Computed values

[HSE] alpha-quartz GeO2 (P3121), Mn substituting for Ge, 1 in 9: substitution energy E_sub = 1.80 eV
[r²SCAN] Sr2IrCuO6 (#87), manganese atom occupying a copper lattice site, 1/5 substitution (remark: not the ground state): a-axis length = 5.396 Å, unit-cell parameter c = 8.388 Å, ⟨d⟩ from the doped site to its 4 NNs = 1.906 Å, atomic volume change ΔΩ/Ω0 = -0.087 %
[HSE] KBaTa2O6 (#139), nitrogen atom occupying an oxygen lattice site, 1/18 substitution: near-Fermi-level density of states (DOS, window half-width ≈ 0.4 eV) = 0.136 states/eV per atom
[OFR2] Sc5TeSe5 (#2): near-Fermi-level density of states (DOS, window half-width ≈ 0.4 eV) = 0.491 states/eV per atom
[rVV10] TaWS2Te2 (#156), arsenic atom occupying a tellurium lattice site (site 2 of 4), 1/12 substitution (remark: doubtful: the average over energy may be far from the value at the Fermi level itself, and can even change the other way): near-Fermi-level density of states (DOS, window half-width ≈ 0.4 eV) = 0.539 states/eV per atom
[r²SCAN] CrPtPd6 (#123): near-Fermi-level density of states (DOS, window half-width ≈ 0.4 eV) = 1.242 states/eV per atom, near-EF spin polarization = 40.08 %, maximum local spin moment = 3.438 μ_B
[BEEF-vdW] GeSi4C2 (#8), arsenic atom occupying a silicon lattice site (site 5 of 8), 1/24 substitution: substitution energy E_sub = 0.32 eV
[r²SCAN] Y6Bi2Sb3Te (#2), indium atom occupying an antimony lattice site (site 1 of 2), 1/9 substitution: a-axis length = 4.414 Å, unit-cell edge length b = 8.842 Å, unit-cell parameter c = 9.879 Å, ⟨d⟩ from the doped site to its 6 NNs = 3.051 Å, atomic volume change ΔΩ/Ω0 = 0.285 %
[r2SCAN+SOC] TaWSi4 (C2/m), neutral B interstitial, 36-atom cell: near-Fermi-level density of states (DOS, window half-width ≈ 0.4 eV) = 0.195 states/eV per atom
[HSE] CoAuCuSn3 (#164) (remark: doubtful: it includes the strain energy of another functional's geometry): enthalpy of formation = 0.03 eV atom⁻¹
[PET-MAD-S 1.6 (machine-learned potential)] SrMgPd2 (#166): enthalpy of formation = -0.63 eV atom⁻¹
[GGA-PBEsol] Ti2CoCu (#225), (1 1 0) facet, 6.3-Å-thick slab: calculated band gap = 0.00 eV